DFT results

4H-SiC, Ca_{Si} defect, Si(k) site, total magnetization 1 μ_B (q = +1) and 2 μ_B (q = 0)
functional: DD-r2SCAN
remark: the spin is unsure; may be a broken-symmetry spin state; from an extrapolated curve; such barriers missed their lab check, and real ones can be far lower
classical activation energy for hole capture at charge 0, from the CC diagram: 0.08 eV

6.25 cat.% La + 6.25 cat.% Sc co-doped tetragonal HfO2 (P42/nmc) with compensating O vacancies on 3.12% of O sites, stress-free, Hf28La2Sc2O62 SQS supercell, one configuration
functional: DFT (r2SCAN)
remark: the same calculation in r2SCAN+rVV10 missed its lab check; the tetragonal cell is distorted, and is tetragonal only on average
total energy difference with respect to the polar Pca2_1 polymorph: -6.9 meV per formula unit

gas-phase reaction Hf(CH3O)3Cp + Si(NH2)4 → Hf(CH3O)2(NH2)Cp + Si(NH2)3(OCH3), second reactant: a molecular model of an amino group; surface modeled: silicon nitride
functional: r2SCAN-D4//ωB97X-D3(BJ)
remark: not checked against measurements; another of the model's groups binds in the highest saddle, which may lie too low
TS enthalpy at 298 K relative to separated reactants (singlet pathway, step 1 of 2): -48.7 kJ/mol

intermediate in the aqueous cleavage of the Si-O bond of Si(CH2NH2)(OH)2-OSiH3 (a cluster model of a low-k film or a silane's monolayer) by HF, 3 further explicit waters, etchant at 1 mol/L, associative path; at this point: adduct
functional: ωB97M-V/SMD//B3LYP-D4
WBI of the Si–O bond to the leaving group: 0.51
IAO-derived charge of the silicon center: 1.82 e
net atomic charge of the leaving O from IAO population analysis: -1.03 e
Si-F Wiberg bond order (new bond): 0.46

N(CH3)2 overlayer on tetragonal MoSi2(112) with Si termination, supercell area of 1.24 nm²
functional: optB88-vdW//rev-vdW-DF2
remark: not checked against measurements
ΔEf per adsorbate at θ = 0.8 nm⁻² (ref. CH4(g), NH3(g), H2(g)): 0.54 eV
ΔEf per adsorbate at θ = 1.6 nm⁻² (ref. CH4(g), NH3(g), H2(g)): 0.53 eV
ΔEf per adsorbate at θ = 2.4 nm⁻² (ref. CH4(g), NH3(g), H2(g)): 0.56 eV
ΔEf per adsorbate at θ = 3.2 nm⁻² (ref. CH4(g), NH3(g), H2(g)): 0.59 eV
ΔEf per adsorbate at θ = 4.0 nm⁻² (ref. CH4(g), NH3(g), H2(g)): 0.65 eV
ΔEf per adsorbate at θ = 4.8 nm⁻² (ref. CH4(g), NH3(g), H2(g)): 0.75 eV

BPSG with an atomic ratio B:P:Si = 3:2:14 (modeled as Si28B6P4O75), reaction Si-O + NH3 → Si-NH2 + H-O of one molecule with one Si-O bond, encounter complex before reaction at one typical 1.61 Å bond, first shell of attacked Si: 4 O, of departing O: 2 Si, angle at O 150°
functional: r2SCAN+rVV10
remark: the glass is a bond-switching model; other bonds change too
Si–O distance (attacked atom to leaving atom): 1.61 Å
distance between the attacked Si and the N of the molecule: 3.40 Å
N(molecule)–H(transferred) distance: 1.02 Å
distance between the leaving O and the transferred H: 2.74 Å

Al0.67Sc0.33N (wurtzite), La content 16.7% of cation sites, (0001) film, -1% biaxial strain, Al24Sc16La8N48 SQS cell, homogeneous polarization switching via the h-BN-like structure
functional: DFT (r2SCAN)
remark: the same calculation in r2SCAN+rVV10 missed its lab check; real films switch at far lower fields
Ec,int from the path's maximum slope, forward direction: 27.1 MV/cm
intrinsic coercive field for backward switching, from the steepest slope of the energy path: 27.7 MV/cm

gas-phase dissociative electron attachment e⁻ + WCl5(OiPr) → WCl5 + OiPr⁻
functional: PBE0-D3(BJ)//ωB97X-D3(BJ)
remark: not checked against measurements
0 K thermochemical limit for the reaction: 1.24 eV

gas-phase ion-pair formation e⁻ + Zr(OtBu) → Zr⁺ + OtBu⁻ + e⁻
functional: r2SCAN-D4//ωB97X-D3(BJ)
remark: not checked against measurements; an atom's spin-orbit lowering may be too small
0 K thermochemical limit for the reaction: 9.50 eV

hexagonal Ta2AlC (P6_3/mmc), H bound to the Ta vacancy
functional: DFT (r2SCAN)
remark: not checked against measurements
base-10 logarithm of the number of vacancies per host atom needed to bind half of the hydrogen atoms at 100 °C: -5.6
base-10 logarithm of the number of vacancies per host atom needed to bind half of the hydrogen atoms at 400 °C: -3.3
base-10 logarithm of the number of vacancies per host atom needed to bind half of the hydrogen atoms at 800 °C: -2.1

the gas-phase reaction Mo(N(CH3)2)4 + SiH3OH → Mo(N(CH3)2)3(OSiH3) + HN(CH3)2, second reactant: a molecular model of a lone silanol, in its smallest model; surface modeled: silica
functional: PW6B95-D3(BJ)//ωB97X-D3(BJ)
remark: not checked against measurements
activation enthalpy ΔH‡ at 298 K for the singlet pathway from isolated reactants: -14.7 kJ/mol

a (001) superlattice of rutile TiO2 and GeO2, 1 and 1 cation planes in turn, stress-free, space group Cmmm
functional: r2SCAN+rVV10
remark: not checked against measurements
average Ti–ligand bond length: 1.944 Å
smallest nearest-neighbor distance around Ti: 1.929 Å
ECoN(Ti): 6
maximum titanium offset with respect to its site in the ideal structure: 0.00 Å
average Ge–ligand bond length: 1.899 Å
smallest nearest-neighbor distance around Ge: 1.894 Å

short-circuited TaN(111)/HfO2(001)/TaN(111) capacitor with a polar Pca2_1 film and N-terminated electrodes, 8 cation layers thick, TaN (NaCl structure) strained to the film's in-plane lattice, single-domain state, abrupt interfaces, polarization zero at cubic fluorite
functional: TASK on r2SCAN+rVV10 geometries
remark: the same calculation in r2SCAN+rVV10 missed its lab check; an electrode reconstructed; includes any change in the interface's bonding
change in electron barrier height on polarisation reversal (pointing away from the electrode minus towards it): -1.70 eV

cubic Cu (Fm-3m), Cu-site Ga at the (111) ESF
functional: DFT (r2SCAN)
gallium Bader net charge at the nearest site to the fault plane: 0.27 e
d_min(Ga–X) at the site nearest the fault plane, X = any neighboring atom: 2.546 Å
Bader charge on Ga in the bulk-like region far from the fault: 0.27 e
Ga nearest-neighbour distance far from the fault plane: 2.545 Å
ΔV_rel at a site remote from the fault plane: 2.9 Å^3

the gas-phase protolysis NbF5 + H2O2 → Nb(OOH)F4 + HF
functional: ωB97X-D3(BJ)
ΔS‡(298 K, 1 bar) relative to separated reactants on the singlet surface: -155.8 J/(mol K)
ZPE contribution to ΔH‡ relative to the separated reactants on the singlet surface: -3.1 kJ/mol

bare W(110), reaction C2H5S* → C2H5* + S* at a full inhibitor layer of ethanethiol (bound by EtSH → C2H5S* + ½ H2; 6.1 per nm²), 1.48 nm² cell
functional: transition-state theory on rev-vdW-DF2//r2SCAN+rVV10
remark: r2SCAN+rVV10 missed its lab check on layers' densities and losses; other bonds change too; the products may lie far above their lowest places
base-10 logarithm of the reverse rate coefficient in s⁻¹ at 250 °C: 5.4